First-principles data

Task: estimate the r2SCAN with HSE06 band edges result for ZrSi2 on Si(110) (remark: this method failed its lab check).
Answer: electron barrier 0.50 eV and hole barrier 0.62 eV
In experiments on ZrSi2 on Si, the Schottky barrier for electrons is 0.55 eV (n-type by convention) and the Schottky barrier for holes is 0.55 eV (p-type).

Task: estimate the r2SCAN+rVV10 result for tetragonal SnO<sub>2</sub>(110) on a hexagonal GaN(10-10) substrate.
Answer: work of separation 1.39 J/m², shortest distance across 1.84 Å and interface dipole 0.98 eV

Q: What does r2SCAN+rVV10 give for orthorhombic Nb<sub>3</sub>B<sub>4</sub>(001) on a tetragonal MgF<sub>2</sub>(110) substrate (remark: this method failed a lab check: work of separation)?
A: The work of separation is 1.11 J/m².

Task: estimate the r²SCAN result for Hf3Ir on amorphous ZrO2 (remark: a learned potential made the glass; this method failed a lab check: effective work function on HfO₂).
Answer: effective work function 3.650 eV

Q: What does r²SCAN give for Sn substituting for Si at the PtSi(110)/Si(111) interface (sheet concentration of 1.3×10¹⁴ atoms/cm²) (remark: an idealized interface; this method failed its lab check)?
A: The electron barrier is 0.36 eV and the hole barrier is 0.41 eV.

Task: estimate the r2SCAN with HSE06 band edges result for a V<sub>3</sub>Sn/diamond(111) stack (remark: this method failed its lab check).
Answer: electron barrier 3.81 eV and hole barrier 1.48 eV

Q: What does HSE06 with spin–orbit coupling give for Hg0.1875Cd0.8125Se/ZnSe0.1875Te0.8125 on GaSb(001)?
A: The electron barrier from the first layer into the second is 1.313 eV, the hole barrier from the first layer into the second is -0.595 eV, the calculated first layer's gap is 1.035 eV and the calculated second layer's gap is 1.754 eV.

Task: estimate the r2SCAN+rVV10 result for a Ga(010)/Sc<sub>2</sub>O<sub>3</sub>(110) (bixbyite structure) stack.
Answer: spacing 1.95 Å